crystal; space group; case; theory; remark; result
α-Al2O3; R-3c, rhombohedral; V_O-H_i pair, charge -1, C1 symmetry, local vibrational mode: the 3rd highest of 3; DFT (r2SCAN); -; "share of the mode's kinetic energy (on the defect's H) 0.75; share of the mode's kinetic energy (on a nearby O) 0.07; angle of the motion from the c axis (for the defect's H) 64 degrees"
monoclinic HfO2; P21/c; In on Hf's site next to S on O's site, charge +3, at a 4-fold site of O, C1 symmetry, local vibrational mode: the 2nd highest of 2, mainly a stretch of O-S; DFT (r2SCAN); may lie within the host's longitudinal optical band; "share of the mode's kinetic energy (on an O 1.62 Å from the defect's S) 0.44; share of the mode's kinetic energy (on the defect's S) 0.20; share of the mode's kinetic energy (on a nearby O) 0.08; share of the mode's kinetic energy (on an O 1.59 Å from the defect's S) 0.03"
zincite (ZnO); -; Li_Zn-N_O pair, charge -1, C3v symmetry, local vibrational mode: the 4th highest of 4, in a phonon gap; DFT (r2SCAN); -; "share of the mode's kinetic energy (on the defect's Li) 0.79; share of the mode's kinetic energy (on a nearby Zn, the higher in share of 2 such) 0.04; share of the mode's kinetic energy (on a nearby Zn, the lower in share of 2 such) 0.04; angle of the motion from the c axis (for the defect's Li) 2 degrees"
β-Ga2O3; -; Hf_Ga-H_i pair, charge 0, at a 6-fold site of Ga, Cs symmetry, local vibrational mode: the 2nd highest of 3; DFT (r2SCAN); -; "share of the mode's kinetic energy (on the defect's H) 0.93; share of the mode's kinetic energy (on an O 2.26 Å from the defect's H) 0.05"
2H-MoS2; -; point defect H_i, 2H polytype, at the measured lattice, charge -1, Cs symmetry, local vibrational mode: the 3rd highest of 3, a bend or wag of H across its bond to S; DFT (r2SCAN); -; "share of the mode's kinetic energy (on the defect's H) 0.97; share of the mode's kinetic energy (on an S 1.43 Å from the defect's H) 0.02; angle of the motion from the c axis (for the defect's H) 87 degrees"
4H-SiC; P63mc; B on Si's site next to interstitial H, 4H polytype, charge 0, C3v symmetry, local vibrational mode: the 3rd highest of 3, a bend or wag of H across its bond to C, 2-fold degenerate, in a phonon gap; DFT (r2SCAN); -; "share of the mode's kinetic energy (on the defect's H) 0.41; share of the mode's kinetic energy (on a nearby Si, the highest in share of 3 such) 0.06; share of the mode's kinetic energy (on a nearby Si, the 2nd highest in share of 3 such) 0.05; share of the mode's kinetic energy (on a C 1.65 Å from the defect's B, the highest in share of 3 such) 0.04; share of the mode's kinetic energy (on a C 1.65 Å from the defect's B, the 2nd highest in share of 3 such) 0.04; share of the mode's kinetic energy (on a C 1.65 Å from the defect's B, the 3rd highest in share of 3 such) 0.04"
ZnGaInO4; P2/m, monoclinic; H_i-O_i pair, Ga and Zn ordered in rows, charge -1, C1 but nearly Cs symmetry, local vibrational mode: the 3rd highest of 4 found about its light atoms; DFT (r2SCAN); the defect has a further local mode, which wasn't calculated; "share of the mode's kinetic energy (on an O 2.36 Å from the defect's O, the higher in share of 2 such) 0.62; share of the mode's kinetic energy (on the defect's O) 0.18; share of the mode's kinetic energy (on an O 2.36 Å from the defect's O, the lower in share of 2 such) 0.10"
alpha-quartz SiO2; -; H_i-O_i pair, charge 0, C1 symmetry, local vibrational mode: the 2nd highest of 2, a bend or wag of H across its bond to O, in a phonon gap; DFT (r2SCAN); -; "share of the mode's kinetic energy (on the defect's H) 0.79; share of the mode's kinetic energy (on a nearby O) 0.07; share of the mode's kinetic energy (on the defect's O) 0.03; angle of the motion from the c axis (for the defect's H) 46 degrees"
zinc-blende SiGe; F-43m; interstitial C, an ordered alloy, charge +1, C2v symmetry, local vibrational mode: the 2nd highest of 4, mainly a stretch of Ge-C; DFT (r2SCAN); -; "share of the mode's kinetic energy (on the defect's C) 0.88; share of the mode's kinetic energy (on a Ge 1.87 Å from the defect's C) 0.09; angle of the motion from a ⟨100⟩ direction (for the defect's C) 0 degrees"
diamond cubic Si; -; Sn_Si-N_i pair, charge +1, Cs symmetry, local vibrational mode: the 2nd highest of 3; DFT (r2SCAN); the structure may be metastable in r2SCAN; "share of the mode's kinetic energy (on the defect's N) 0.72; share of the mode's kinetic energy (on a Si 1.71 Å from the defect's N) 0.15; share of the mode's kinetic energy (on a Si 1.75 Å from the defect's N) 0.10; share of the mode's kinetic energy (on a Si 1.76 Å from the defect's N) 0.02; angle of the motion from a ⟨111⟩ direction (for the defect's N) 19 degrees"
β-Si3N4; -; Mg_Si-H_i pair, charge -1, C1 symmetry, local vibrational mode: the highest of 3 found about its light atoms, mainly a stretch of N-H; DFT (r2SCAN); further local modes may be missing; "share of the mode's kinetic energy (on the defect's H) 0.94; share of the mode's kinetic energy (on an N 1.04 Å from the defect's H) 0.06; angle of the motion from the c axis (for the defect's H) 13 degrees"
wurtzite GaN; -; point defect N_i, charge -1, Cs symmetry, local vibrational mode: the highest of 5, mainly a stretch of N-N; DFT (r2SCAN); -; "share of the mode's kinetic energy (on an N 1.45 Å from the defect's N) 0.55; share of the mode's kinetic energy (on the defect's N) 0.44; angle of the motion from the c axis (for the defect's N) 49 degrees"
bixbyite In2O3; Ia-3, cubic; point defect N_i, charge +2, C1 symmetry, local vibrational mode: the 2nd highest of 3, an asymmetric O-N-O stretch; DFT (r2SCAN); -; "share of the mode's kinetic energy (on the defect's N) 0.61; share of the mode's kinetic energy (on an O 1.36 Å from the defect's N) 0.22; share of the mode's kinetic energy (on an O 1.34 Å from the defect's N) 0.15; angle of the motion from a ⟨110⟩ direction (for the defect's N) 12 degrees"
HfZrO4; Pc; Sc on Hf's site next to interstitial H, polar orthorhombic phase, Hf and Zr in alternate (001) planes, charge +1, C1 symmetry, local vibrational mode: the 2nd highest of 3, a bend or wag of H across its bond to O; DFT (r2SCAN); -; "share of the mode's kinetic energy (on the defect's H) 0.92; share of the mode's kinetic energy (on an O 0.98 Å from the defect's H) 0.04"
Si2N2O; Cmc21; B on Si's site, charge -1, C1 symmetry, local vibrational mode: the 3rd highest of 3, in a phonon gap; DFT (r2SCAN); may lie within the host's longitudinal optical band; "share of the mode's kinetic energy (on the defect's B) 0.49; share of the mode's kinetic energy (on a nearby Si, the highest in share of 3 such) 0.07; share of the mode's kinetic energy (on a nearby Si, the 2nd highest in share of 3 such) 0.07; share of the mode's kinetic energy (on a nearby Si, the 3rd highest in share of 3 such) 0.02; share of the mode's kinetic energy (on an O 1.49 Å from the defect's B) 0.02"